Simulation summary

According to HSE06-D3//r²SCAN+rVV10, SiMe3(NMe2) adsorbed on GaAs(110), with one OH on each top Ga and one H on each top As (intact molecule, surface coverage 0.74 nm^-2) (remark: not checked against measurements; the surface is metastable, as it has a lower form; at best metastable, as a reacted form is lower in r2SCAN+rVV10) has an E_slab+ads − E_slab − E_ads,free of -0.79 eV.
At the r²SCAN with a full core hole level, an O atom (of a hydroxyl; neighbours Zn at 2.10 Å (which has 4 O), In at 2.16 Å (6 O), In at 2.25 Å (6 O); H at 0.989 Å; 0.99 Å from the defect) at interstitial H (charge +1; as a hydroxyl; nearest metals Zn at 2.4 Å, Zn at 2.5 Å, Ga at 2.6 Å, In at 2.7 Å and In at 2.8 Å) in amorphous In-Ga-Zn oxide (In:Ga:Zn = 4:2:3) (1 eV broadening, energy scale calibrated to ZnO's measured peak) (remark: not checked against measurements; a learned potential made the glass) shows a σ_peak of the O K-edge absorption (single peak) of 1.22 Mb.